DFT results

DFT-PBEsol gives GeSiO4 (space group C2) (-1.5% uniaxial strain along [100]) (remark: doubtful) a direction-averaged hole mass m<sub>h</sub> (harmonic mean) of 4.732 m0. DFT-PBE gives In5AlP6 (space group Pm) (+2% biaxial strain in the (001) plane) a direction-averaged hole mass m<sub>h</sub> (harmonic mean) of 0.155 m0, a strain-induced change in total energy of 8.268 meV per atom and a mean in-plane stress (negative in compression) of 2.544 GPa.